First-principles data

cubic Y2O3 (Ia-3), Al on Y's site next to F on O's site, charge 0, C1 symmetry, local vibrational mode: the 2nd highest of 2, mostly of atoms other than the defect's Al and F / r2SCAN (remark: its lab check passed, but had no case like this; may lie within the host's longitudinal optical band) / ω_harm 638 1/cm
α-cristobalite SiO2(101) with 4.9 single silanols per nm², band of the bend of OH bonded to Hf and Ta (mixed with the Ta-O stretch of OH bonded to Ta; bend of OH bonded to Ta; the higher in wavenumber of 2 such; 2 modes per cell) at the reacting site after the step Ta-O-H* + HfCl4 → Ta-O-HfCl3* + HCl (earlier: TaCl5 binds at O-H and loses Cl as HCl, then H2O replaces the grafted group's Cl with OH, releasing HCl (four times)), 1.6 nm² cell / r2SCAN+rVV10 (remark: such values missed their lab check in r2SCAN+rVV10; the product may have lower forms) / intensity-weighted band center in the harmonic approximation 789 1/cm